DFT results

Pd9Sn2Bi (space group P4/mmm), Cd substituting for Sn, 25% Cd / AM05 (remark: doubtful: the average over energy may be far from the value at the Fermi level itself, and can even change the other way) / D(E) averaged from about 0.4 eV below to about 0.4 eV above EF: 0.460 states/eV per atom
L12 CrNi3, neutral oxygen interstitial (O_i), supercell size: 32 atoms, chemical potential limit: Cr-rich / r2SCAN / defect formation energy: 0.7 eV